Calculated properties

Q: What does r2SCAN+rVV10 give for La2Pd2Se (R-3m)?
A: The plasma frequency is 0.84 eV, the Fermi velocity vF (rms) is 2.52 ×10⁵ m/s, the product of electrical resistivity ρ and carrier mean free path λ is 193 ×10⁻¹⁶ Ω m², the ωp,min is 0.76 eV, the highest plasma frequency ωp in any direction is 0.97 eV and the product of bulk resistivity and mean free path (ρ0λ) along the optimal axis is 150 ×10⁻¹⁶ Ω m².